Calculated properties

Task: estimate the G0W0@HSE06 result for Cs$_{8}$MoAs$_{14}$O$_{4}$ (space group C2, monoclinic) (start: HSE06).
Answer: lowest direct QP gap from one-shot GW starting from HSE06 2.87 eV and minimum direct gap minus fundamental gap (G0W0 on HSE06) 0.01 eV

Task: estimate the r2SCAN result for Pd$_{5}$Se (space group C2/m, monoclinic).
Answer: rigidity modulus 37 GPa and Young's modulus 102 GPa

Task: estimate the r2SCAN result for the (0001) face of Co$_{2}$AlSi$_{2}$ (space group P3m1, trigonal) (no spin).
Answer: surface energy γ 1.89 J/m^2

Task: estimate the r2SCAN result for the (11-24) face of YCoSi (space group P6$_{3}$/mmc, hexagonal).
Answer: E$_{vac}$ − E$_{F}$ 3.74 eV

Task: estimate the r2SCAN result for K$_{2}$BaCu$_{4}$F$_{16}$ (space group P422, tetragonal).
Answer: net magnetization 0.00 μ_B/atom

Q: What does r2SCAN+rVV10 give for SiTeSe (space group C2/m, monoclinic)?
A: The calculated density is 4.09 g/cm3, the energy relative to competing phases is 31 meV atom⁻¹ and the cohesive energy per atom is 3.59 eV/atom.

Q: What does r2SCAN give for ZnWSiN$_{4}$ (space group P4$_{1}$22, tetragonal)?
A: The ΔE$_{f}$ is -0.41 eV/atom.

Q: What does r2SCAN give for NaAlTe$_{2}$ (space group I222, orthorhombic)?
A: The ΔE$_{f}$ is -0.79 eV/atom.

Task: estimate the an optimally tuned hybrid with spin-orbit coupling result for In2Se2S (space group Cc).
Answer: calculated electronic band gap 2.24 eV

Task: estimate the r2SCAN result for CsMn2SbBr2 (space group P63/mmc).
Answer: maximum magnetic moment on an individual atom 4.21 μ_B, saturation magnetization 0.00 T and FM stabilisation energy against the most favourable competing order -174 meV per magnetic atom

Q: What does r2SCAN+rVV10 give for the (2-1-12) surface of Tl6SeS2 (space group P31m)?
A: The surface energy γ is 0.33 J/m^2.

Task: estimate the r2SCAN result for Mn$_{2}$Ga$_{3}$Si$_{2}$ (space group I4/mmm, tetragonal).
Answer: V/N 13.7 Å^3/atom

Q: What does r2SCAN give for Cu$_{2}$FeGaS$_{4}$ (space group P2$_{1}$, monoclinic)?
A: The ΔE$_{f}$ is -0.62 eV/atom.

Task: estimate the r2SCAN result for Co$_{2}$Ni (space group Cmcm, orthorhombic).
Answer: calculated density 9.23 g/cm3, energy relative to competing phases 15 meV atom⁻¹, cohesive energy per atom 4.71 eV/atom and density of states at the Fermi energy 0.67 per eV per atom

Task: estimate the r2SCAN result for the (1 1 2) face of germanium (space group I4$_{1}$/a, tetragonal).
Answer: E$_{vac}$ − E$_{F}$ 4.75 eV
Experiment gives Ge (Fd-3m) a work function of 4.62 eV (approximate, photoelectric threshold).

Task: estimate the HSE06 without dispersion (on r2SCAN+rVV10's structures) result for 2H-SnS2 (space group P-3m1) (scheme: MBD-FI, parts: layers).
Answer: exfoliation energy E$_{exf}$ at the HSE06 level with no vdW term -2.3 meV/Å²

Task: estimate the PBEsol+DMFT at 600 K result for LaCr$_{2}$Th$_{2}$N$_{6}$ (space group I4/mmm, tetragonal) (double counting: following, bands: pbesol, kelvin: 600).
Answer: proportion of states on the magnetic ions at the poorer edge of the DMFT band gap, defined as 0 if the gap is absent or set by a broad band 0.00 %

Q: What does r2SCAN give for LaNi$_{3}$Tc$_{4}$O$_{12}$ (space group Im-3, cubic)?
A: The maximum magnetic moment on an individual atom is 1.51 μ_B, the saturation magnetization is 0.00 T and the magnitude of the spin polarisation of the Fermi-level density of states is 0.00 %.

Q: What does r2SCAN give for Cr2MnGe (space group P4/mmm)?
A: The net magnetization is 0.88 μ_B/atom.

Task: estimate the HSE06 result for VSeS (space group P63mc).
Answer: calculated electronic band gap 0.61 eV

Task: estimate the r2SCAN result for the (10-10) surface of NiAs-type IrSn (space group P63/mmc).
Answer: surface energy γ 1.32 J/m^2

Q: What does optB86b-vdW give for NaPbTe (space group P-3m1, trigonal)?
A: The calculated electronic band gap is 0.00 eV.

Task: estimate the r2SCAN result for zirconium monoboride (space group Cmcm, orthorhombic).
Answer: V/N 13.5 Å^3/atom

Q: What does r2SCAN+U+rVV10 give for Fe$_{4}$Ta$_{2}$O$_{9}$ (space group C2, monoclinic)?
A: The calculated density is 7.21 g/cm3 and the energy relative to competing phases is 3 meV atom⁻¹.